{"compound": "InP (F-43m) with Mn on 3.12% of the In sites (6.1×10²⁰ cm⁻³)", "system": "periodic array of neutral dopants, at the undoped r2SCAN+rVV10 lattice, site symmetry -43m", "method": "DFT-r2SCAN", "remark": "not checked against measurements", "calculated energy gap change attributable purely to doping-induced lattice strain [eV]": 0.035}